DFT results

formula  method  band gap used in the calculation (HSE06 with spin-orbit coupling) [eV]
stannite SnMgCu2S4  r2SCAN's bands fitted to HSE06's (with spin-orbit coupling)  1.47